{"compound": "PdPbF6", "space_group": "R-3", "method": "r2SCAN meta-GGA", "computed widest gap in the density of states around EF [eV]": 2.018, "computed gap between the highest occupied and lowest unoccupied levels [eV]": 2.018}
{"compound": "Ga5AlAs4Sb2", "space_group": "Pmm2", "method": "r2SCAN+rVV10", "computed widest gap in the density of states around EF [eV]": 0.707, "computed gap between the highest occupied and lowest unoccupied levels [eV]": 0.707}
{"compound": "θ-Al2O3", "space_group": "C2/m", "system": "Ge substituting for Al (4-fold site), 1 in 24", "measured": "undoped Al2O3 (θ, C2/m): band gap = 7.4 eV", "method": "LC-ωPBE", "remark": "doubtful", "computed widest gap in the density of states around EF [eV]": 7.082}
{"compound": "CdAl2S3Se", "space_group": "P1", "method": "DSH", "computed widest gap in the density of states around EF [eV]": 4.238, "computed gap between the highest occupied and lowest unoccupied levels [eV]": 4.238}
{"compound": "Cs2Mn3Te4", "space_group": "Ibam", "system": "neutral missing cesium atom, 36-atom cell", "method": "LC-ωPBE", "remark": "not the ground state; doubtful: the k-mesh, or the interpolation on it, may be too coarse", "computed widest gap in the density of states around EF [eV]": 3.284}
{"compound": "LiNbO3-type magnesium titanate", "space_group": "R3c", "system": "vanadium dopant on a titanium site, 1 in 8", "measured": "undoped MgTiO3 (geikielite, R-3): band gap = 3.7 eV", "method": "B3PW91", "remark": "doubtful", "computed widest gap in the density of states around EF [eV]": 2.699}
{"compound": "LiScPb2O6", "space_group": "R3", "method": "HSE06 hybrid DFT", "computed widest gap in the density of states around EF [eV]": 2.267, "computed gap between the highest occupied and lowest unoccupied levels [eV]": 2.267}
{"compound": "Pb4SSeTe2", "space_group": "R-3m", "system": "neutral missing lead atom (next to 3 Se and 3 Te), 32-atom cell", "method": "MS-B86bl", "computed widest gap in the density of states around EF [eV]": 0.636, "computed gap between the highest occupied and lowest unoccupied levels [eV]": 0.000}
{"compound": "MgCd4Hg3S8", "space_group": "P3m1", "system": "neutral antisite mercury on the cadmium sublattice (site 4 of 4), 48-atom cell", "method": "HSE06 hybrid DFT", "computed widest gap in the density of states around EF [eV]": 1.299, "computed gap between the highest occupied and lowest unoccupied levels [eV]": 1.299}
{"compound": "BPSe4", "space_group": "P222", "system": "sulfur dopant on a selenium site (site 1 of 2), 1 in 32", "method": "rVV10", "remark": "doubtful: it relaxed to a cell whose proportions differ from the given one's by over 8%", "computed widest gap in the density of states around EF [eV]": 0.963, "computed gap between the highest occupied and lowest unoccupied levels [eV]": 0.963}
{"compound": "Ba2SiS4 (barium thiosilicate)", "space_group": "Ama2", "system": "antimony dopant on a silicon site, 1 in 4", "method": "HSE12", "computed widest gap in the density of states around EF [eV]": 1.446, "computed gap between the highest occupied and lowest unoccupied levels [eV]": 1.309, "net spin magnetisation per cell [Bohr magnetons]": 1, "maximum local spin moment [Bohr magnetons]": 0.265}
{"compound": "BaZnS2O8", "space_group": "P-3", "system": "neutral missing sulfur atom, 36-atom cell", "method": "DFT (PBEsol)", "remark": "doubtful", "computed widest gap in the density of states around EF [eV]": 2.583}